DFT results

HSE run on BiAlTeO6 in P312 finished: volume = 12.4 Å³ per atom